DFT results

crystal & symmetry & system & theory & remark & result \\
\hline
CoPdHf$_3$Si$_4$ & Cm, monoclinic & - & rMS-RPBEl & - & DOS near E$_F$ (about ±0.2 eV) 0.476 states/eV per atom \\
Cr2PdTe6 & P-31m & at 4 GPa & r2SCAN & - & DOS near E$_F$ (about ±0.2 eV) 0.349 states/eV per atom; spin polarisation of the electronic states near the Fermi level 29.90 %; maximum spin magnetic moment on a single atom 2.679 μ_B \\
HfFe$_6$Ir & P4/mmm, tetragonal & constrained to the VFe$_6$Ir lattice & PBEsol & - & DOS near E$_F$ (about ±0.2 eV) 0.794 states/eV per atom; spin polarisation of the electronic states near the Fermi level -2.85 %; maximum spin magnetic moment on a single atom 2.453 μ_B; orbital moment of the most magnetic element 0.069 μ_B \\
Mo$_2$WTe$_6$ & C2/m, monoclinic & - & optB88-vdW & - & DOS near E$_F$ (about ±0.2 eV) 0.606 states/eV per atom \\
BaZnBiSb & I4/mmm, tetragonal & - & r2SCAN & - & DOS near E$_F$ (about ±0.2 eV) 0.178 states/eV per atom; Hill shear modulus 22.64 GPa; VRH-averaged elastic modulus E 56.88 GPa; single-crystal elastic constant C11 78.57 GPa; single-crystal elastic constant C12 30.39 GPa; single-crystal elastic constant C13 22.81 GPa \\
Be$_4$OsGe & F-43m, cubic & - & r2SCAN & - & DOS near E$_F$ (about ±0.2 eV) 0.175 states/eV per atom; Hill shear modulus 79.31 GPa; VRH-averaged elastic modulus E 208.8 GPa; single-crystal elastic constant C11 401.8 GPa; single-crystal elastic constant C12 82.86 GPa; single-crystal elastic constant C44 47.67 GPa \\
zinc monoselenide (ZnSe) & P6$_3$/mmc, hexagonal & - & r2SCAN & - & DOS near E$_F$ (about ±0.2 eV) 0.076 states/eV per atom; single-crystal elastic constant C11 112.5 GPa; single-crystal elastic constant C12 76.52 GPa; single-crystal elastic constant C13 51.58 GPa; single-crystal elastic constant C33 148.4 GPa; single-crystal elastic constant C44 -3.03 GPa \\
Ta$_2$W$_3$ & R-3m, rhombohedral & - & r2SCAN-L & - & DOS near E$_F$ (about ±0.2 eV) 0.569 states/eV per atom \\
LaZnAl & P6$_3$mc, hexagonal & sheared by +2.25% between the [11-20] and [1-100] axes & PBEsol & doubtful: the average over energy may be far from the value at the Fermi level itself, and can even change the other way & DOS near E$_F$ (about ±0.2 eV) 0.268 states/eV per atom \\
BaMgIn$_3$ & I-4m2, tetragonal & pressurized to 2 GPa & HSE06 & - & DOS near E$_F$ (about ±0.2 eV) 0.248 states/eV per atom \\
Sr2WAgO6 & C2/m & +3.6% uniaxial strain along [001], other dimensions held & r2SCAN & - & DOS near E$_F$ (about ±0.2 eV) 0.331 states/eV per atom; total energy per atom referenced to zero strain 11.32 meV/atom; axial stress under uniaxial loading (tensile positive) 7.328 GPa \\
Al$_2$Ga$_2$N$_3$As & P3m1, trigonal & - & OFR2 & - & DOS near E$_F$ (about ±0.2 eV) 0.114 states/eV per atom \\
vanadium digermanide (VGe$_2$) & I4/mmm, tetragonal & - & WC & - & DOS near E$_F$ (about ±0.2 eV) 0.435 states/eV per atom; ⟨v$_F$⟩ 4.779 10⁵ m/s \\
BiAuF$_6$ & Fm-3m, cubic & - & PBEsol & - & DOS near E$_F$ (about ±0.2 eV) 0.435 states/eV per atom \\
Y4PdCu2Zn & R-3m & - & HISS+SOC & - & DOS near E$_F$ (about ±0.2 eV) 0.422 states/eV per atom \\
Ta2MoS2Se4 & P3m1 & - & HSE06+D3(BJ) & - & DOS near E$_F$ (about ±0.2 eV) 0.341 states/eV per atom \\
Cr$_3$Mo$_5$ & Im-3m, cubic & - & PBEsol & - & DOS near E$_F$ (about ±0.2 eV) 0.673 states/eV per atom; Hill shear modulus 119.2 GPa; VRH-averaged elastic modulus E 312.7 GPa; single-crystal elastic constant C11 491.9 GPa; single-crystal elastic constant C12 168.4 GPa; single-crystal elastic constant C44 97.05 GPa \\
Sc2TiNbGe2 & P-4m2 & - & revTPSS & - & DOS near E$_F$ (about ±0.2 eV) 0.823 states/eV per atom \\
TaSn2SSe5 & P3m1 & -0.75% biaxial strain in the (0001) plane & SCAN & - & DOS near E$_F$ (about ±0.2 eV) 0.257 states/eV per atom \\
Zr$_3$Ga$_3$Al$_2$ & Pmmm, orthorhombic & under biaxial strain of +1.5% in the (100) plane & PBEsol & - & DOS near E$_F$ (about ±0.2 eV) 0.496 states/eV per atom; total energy per atom referenced to zero strain 4.053 meV/atom; mean in-plane stress σ$_∥$ (positive = tensile) 2.331 GPa \\
NiAu2 & Cmmm & - & LDA & - & DOS near E$_F$ (about ±0.2 eV) 1.099 states/eV per atom \\
Mn$_5$CuGe$_2$ & Amm2, orthorhombic & -1% uniaxial strain parallel to [010] & PBEsol & - & DOS near E$_F$ (about ±0.2 eV) 0.834 states/eV per atom; spin polarisation of the electronic states near the Fermi level 31.43 %; maximum spin magnetic moment on a single atom 1.921 μ_B; total energy per atom referenced to zero strain 0.859 meV/atom; axial stress under uniaxial loading (tensile positive) -2.327 GPa \\
Ta$_2$WS$_4$Te$_2$ & P3m1, trigonal & - & rev-vdW-DF2 & - & DOS near E$_F$ (about ±0.2 eV) 0.716 states/eV per atom \\
Ti2PdRh5 & I4/mmm & - & HSE06 & - & DOS near E$_F$ (about ±0.2 eV) 0.509 states/eV per atom \\
Nb$_2$VCr & P4/mmm, tetragonal & constrained to the Nb$_2$VMo lattice & r2SCAN & - & DOS near E$_F$ (about ±0.2 eV) 1.512 states/eV per atom; ⟨v$_F$⟩ 3.772 10⁵ m/s \\
lanthanum disilicide (LaSi$_2$) & I4$_1$/amd, tetragonal & constrained to the YSi$_2$ lattice & r2SCAN & - & DOS near E$_F$ (about ±0.2 eV) 0.436 states/eV per atom \\
trizinc dinitride (Zn$_3$N$_2$) & I4/mmm, tetragonal & constrained to the Mn$_3$N$_2$ lattice & OFR2 & - & DOS near E$_F$ (about ±0.2 eV) 0.255 states/eV per atom \\
Au$_2$CuSn$_4$ & C2/m, monoclinic & under biaxial strain of +1.5% in the (010) plane & r2SCAN & - & DOS near E$_F$ (about ±0.2 eV) 0.331 states/eV per atom; mean in-plane stress σ$_∥$ (positive = tensile) 1.623 GPa \\
VMn$_3$Se$_6$ & R-3, rhombohedral & under biaxial strain of +0.8% in the (0001) plane & r2SCAN & - & DOS near E$_F$ (about ±0.2 eV) 0.486 states/eV per atom; spin polarisation of the electronic states near the Fermi level 99.94 %; maximum spin magnetic moment on a single atom 4.153 μ_B; total energy per atom referenced to zero strain 0.762 meV/atom; mean in-plane stress σ$_∥$ (positive = tensile) 0.767 GPa \\
NiAl2S4 & C2/m & - & LDA & not the ground state; doubtful & DOS near E$_F$ (about ±0.2 eV) 0.446 states/eV per atom \\
Sc$_2$CoAl & P4/mmm, tetragonal & - & PBEsol & - & DOS near E$_F$ (about ±0.2 eV) 0.528 states/eV per atom; ⟨v$_F$⟩ 3.720 10⁵ m/s; spin polarisation of the electronic states near the Fermi level 15.26 %; Hill shear modulus 48.58 GPa; VRH-averaged elastic modulus E 124.5 GPa; single-crystal elastic constant C11 162.7 GPa \\
Ce$_2$O$_2$Cl$_5$ & Cmmm, orthorhombic & under biaxial strain of -1.5% in the (010) plane & r2SCAN+D3(BJ)-ATM & doubtful & DOS near E$_F$ (about ±0.2 eV) 0.657 states/eV per atom \\